Computed values

Q: What does DFT (r2SCAN) give for tantalum (Ta) in #229 (under (001)[100] shear, all other stress components relaxed)?
A: The shortest Ta–Ta bond length at peak stress among bonds present in the unstrained crystal is 2.7 Å and the maximum Ta-Ta distance at maximum stress among pairs that are neighbors at zero strain is 3.51 Å.